DFT results

r²SCAN+rVV10 predicts that Ba2OTe (P4/nmm) (at 300 kelvin) has a 50% thermal conductivity accumulation frequency of 47 cm^-1 and a 90% thermal conductivity accumulation frequency of 109 cm^-1.

r2SCAN predicts that AgIrTeO6 (P-31c) (at 600 kelvin) has a 50% thermal conductivity accumulation frequency of 53 cm^-1 and a 90% thermal conductivity accumulation frequency of 154 cm^-1.

r2SCAN predicts that Sr2Hf7O16 (R-3) (at 300 kelvin) has a 50% thermal conductivity accumulation frequency of 56 cm^-1 and a 90% thermal conductivity accumulation frequency of 145 cm^-1.

r2SCAN predicts that Ba7Sn(BO3)6 (R-3) (at 600 kelvin) has a 50% thermal conductivity accumulation frequency of 37 cm^-1 and a 90% thermal conductivity accumulation frequency of 126 cm^-1.

r2SCAN gives TiS (P-6m2) (at 300 kelvin) a 50% thermal conductivity accumulation frequency of 182 cm^-1 and a 90% thermal conductivity accumulation frequency of 269 cm^-1.

r2SCAN predicts that Eu2BN2Br (R-3m) (at 600 kelvin) has a 50% thermal conductivity accumulation frequency of 55 cm^-1 and a 90% thermal conductivity accumulation frequency of 91 cm^-1.

r2SCAN gives Mn2CrVSe6 (R3) (at 300 K) a 50% thermal conductivity accumulation frequency of 53 cm^-1 and a 90% thermal conductivity accumulation frequency of 114 cm^-1.

r2SCAN predicts that SrZnOTe (P63mc) (at 300 kelvin) has a 50% thermal conductivity accumulation frequency of 51 cm^-1 and a 90% thermal conductivity accumulation frequency of 122 cm^-1.

r²SCAN+U gives MgCo3MnO8 (C2) (at 300 kelvin) a 50% thermal conductivity accumulation frequency of 116 cm^-1 and a 90% thermal conductivity accumulation frequency of 315 cm^-1.

r2SCAN gives RhSn2 (I4/mcm) (at 300 kelvin) a 50% thermal conductivity accumulation frequency of 57 cm^-1 and a 90% thermal conductivity accumulation frequency of 129 cm^-1.

r²SCAN+U gives Ba3MnNb2O9 (P-3m1) (at 300 kelvin) a 50% thermal conductivity accumulation frequency of 69 cm^-1 and a 90% thermal conductivity accumulation frequency of 264 cm^-1.

r2SCAN gives Mg2GaPN4 (Pmn21) (at 300 kelvin) a 50% thermal conductivity accumulation frequency of 89 cm^-1 and a 90% thermal conductivity accumulation frequency of 189 cm^-1.

r²SCAN+rVV10 predicts that CaYCuTe3 (P21/m) (at 300 K) has a 50% thermal conductivity accumulation frequency of 26 cm^-1 and a 90% thermal conductivity accumulation frequency of 110 cm^-1.

r²SCAN+U predicts that La4MnSi3O13 (P63) (at 300 kelvin) has a 50% thermal conductivity accumulation frequency of 50 cm^-1 and a 90% thermal conductivity accumulation frequency of 154 cm^-1.

r2SCAN gives CaF2 (Pnma) (at 300 K) a 50% thermal conductivity accumulation frequency of 92 cm^-1 and a 90% thermal conductivity accumulation frequency of 294 cm^-1.